Computed values

Formula & Space group & Case & Method & Result \\
\hline
Cs2PbTe2 & Ibam & - & r2SCAN & density 4.69 g/cm³; energy above competing phases 5 meV/atom; cohesive energy 2.72 eV/atom \\
ErIrSn & P-62m & - & r2SCAN & density 12.86 g/cm³; energy above competing phases -91 meV/atom; states at Fermi level 0.60 per eV per atom \\
Mg2Ni3P & R-3m & - & r2SCAN & density 5.61 g/cm³; energy above competing phases -42 meV/atom; cohesive energy 3.94 eV/atom; states at Fermi level 0.53 per eV per atom \\
Rh3Al4 & R-3m & - & r2SCAN & density 6.77 g/cm³; energy above competing phases 64 meV/atom; cohesive energy 5.36 eV/atom; states at Fermi level 0.48 per eV per atom \\
Na3GeO3(NH2) & P-1 & - & r2SCAN & density 3.01 g/cm³; energy above competing phases 14 meV/atom; cohesive energy 3.87 eV/atom \\
Ga8BiAs7 & F-43m & - & r2SCAN & density 5.63 g/cm³; energy above competing phases 37 meV/atom; cohesive energy 3.18 eV/atom \\
Sr16Cr7VSb8O48 & I4/m & - & r²SCAN+U & density 6.02 g/cm³; energy above competing phases 7 meV/atom \\
Ni40Si16O & C2/m & spin polarization neglected & r2SCAN & density 7.60 g/cm³; cohesive energy 5.04 eV/atom; states at Fermi level 0.50 per eV per atom \\